RPBE on rescaled PBEsol geometries gives the non-close-packed step running along [112̄] on the (111) surface of Pt in Fm3̄m, No. 225 (unreconstructed, one layer high, from the vicinal (465) surface with terraces 13.8 Å wide) (remark: such dipoles came out smaller than the few measured ones) an electric dipole moment of one repeat length of step (positive for work function change ΔΦ < 0) of 0.100 D.